Computed values

Within r²SCAN, Ti6CuRhPt4 (space group I4/mmm) is found to have an incompressibility of 197 GPa.
Carbon-site nitrogen in a sheet of Nb2CSe2 (substituted fraction x = 1/9) was studied in r2SCAN+SOC (remark: doubtful: it includes the strain energy of another functional's geometry), where its ΔE_sub equals -0.87 eV.
a (11-20)-oriented InGa2B2P5 surface (space group R3m, no. 160) (t_film = 7.3 Å) was studied in HSE06, where its ⟨d_NN⟩ equals 2.115 angstrom, its vertical distance between the film's topmost and bottommost nuclei equals 6.553 angstrom and its min. internuclear distance equals 1.919 angstrom.
Within HSE06, zirconium-site cerium in monoclinic ZrO2 (space group P21/c, no. 14) (substituted fraction x = 1/8) is found to have a ΔE_sub of 0.39 eV.
Within rev-vdW-DF2, a sheet of W4SnS10 (space group Cm) (2 layers) is found to have a workfunction of 5.61 eV.
Within r2SCAN+D3(BJ), a two-dimensional (2D) nanosheet of NbTeI3 (space group P2/c, no. 13) (N = 2 layers) is found to have a cleaving energy of 0.27 J/m^2.
a (110)-oriented MnPd2Sn surface (space group Fm-3m, no. 225) (t_film = 8.9 Å) was studied in r2SCAN+rVV10, where its N(E) within ~0.2 eV of E_F equals 0.444 states/eV per atom and its maximum spin magnetic moment on a single atom equals 4.470 μ_B.
A neutral copper interstitial in Zn3In2Se6 (space group P3m1, no. 156) (simulation box of 33 atoms) was studied in SCAN+rVV10 (remark: doubtful: the moment doesn't fit the electron count, so bands are partly filled on this k-mesh), where its total spin magnetic moment of the cell equals 0.778 μ_B and its maximum spin magnetic moment on a single atom equals 0.044 μ_B.
A neutral calcium-on-tin antisite in CaLaAuSn (space group F-43m, no. 216) (32-atom supercell, referenced to the pure elements) was studied in SevenNet-0 (machine-learned potential), where its defect formation enthalpy ΔH_f equals 1.53 eV.
A two-dimensional (2D) nanosheet of TiP2S6 (space group R3, no. 146) (1L) was studied in HSEsol, where its ionization potential equals 7.05 eV.
Within r²SCAN, the (110) surface of PuRu (space group Pm-3m) (9.4 Å film) (remark: doubtful) is found to have a workfunction of 3.00 eV.
Within PBEsol, nickel-site copper in MnFePtNi (space group Imm2, no. 44) (substituted fraction x = 1/8) is found to have a cell length a of 3.618 angstrom, a lattice parameter b of 3.668 angstrom, a lattice constant c of 7.305 angstrom, an average nearest-neighbor distance at the 12-coordinate dopant site of 2.599 angstrom and a ΔV/V (per-atom volumes) of 0.366 %.